DFT results

Au2AgInSb [P3m1], (11-20) surface, 8.6 Å film | PBEsol | γ_surf 0.58 J m⁻²
HfAg [P4/nmm], (001) surface, 19.6 Å film | LDA (remark: doubtful: it includes the strain energy of another functional's geometry) | γ_surf 2.91 J m⁻²
Ca2HgSn [Fm-3m], (110) surface, 13.3 Å film | r2SCAN+SOC | γ_surf 0.68 J m⁻²
Cs5AgBr4 [I4/mmm], (110) surface, 14.5 Å film | r²SCAN | γ_surf 0.09 J m⁻²
CoNi3Cu2 [P3m1], (11-20) surface, 3.7 Å film | r2SCAN+rVV10 (remark: doubtful: it includes the strain energy of another functional's geometry) | γ_surf 2.56 J m⁻²
CsThS2F [P21/m], (010) surface, 8.4 Å film | PBEsol | γ_surf 0.64 J m⁻²
FeCoPt4Ni2 [I4/mmm], (100) surface, 3.8 Å film | MACE-MPA-0 (machine-learned potential) | γ_surf 1.97 J m⁻²
Cs2SrSn2S4 [C2/m], (100) surface, 7.9 Å film | LDA | γ_surf 0.27 J m⁻²